Simulation summary

| Compound | Symmetry | System | Functional | Electron effective mass [electron masses] |
|---|---|---|---|---|
| rock-salt lithium chloride | Fm-3m | -2% biaxial strain in the (001) plane | DFT (PBE) | 0.46 |
| orthorhombic LiSiNO | Pca21 | -1.2% uniaxial strain along [010] | PBE+D3 | 0.50 |